| Formula | Case | Theory | Remark | Y segregation energy relative to the slab centre (negative if favourable) [eV per Y] |
|---|---|---|---|---|
| a free-standing (-111) film of 6 cation layers cut from monoclinic (P21/c) Hf0.5Zr0.5O2 | Hf and Zr in alternate planes, with 2 H2O taken up on each face, doped with 2 Y for Hf and 1 O vacancy per 44 Å² cell, dopants in the second cation layer at the face with the higher vacuum level before doping | LDA on r²SCAN+rVV10 geometries | the same calculation in r2SCAN+rVV10 missed its lab check | -0.216 |
| free-standing fluorite (Fm-3m) CeO2(111) slab with 6 cation layers | 1×2 cell, bare, doped with 2 Y for Ce and 1 O vacancy per 102 Å² cell, dopants in the outermost cation layer | LDA on r²SCAN+rVV10 geometries | the same calculation in r2SCAN+rVV10 missed its lab check | -0.156 |